Calculations on orthorhombic YTaN2O (Fmmm) with r²SCAN (remark: doubtful: it includes the strain energy of another functional's geometry) yield a ΔEf of -2.13 eV atom⁻¹.
With SevenNet-l3i5 (machine-learned potential), we obtain for monoclinic RbAsBr4 (C2) a ΔEf of -0.99 eV atom⁻¹.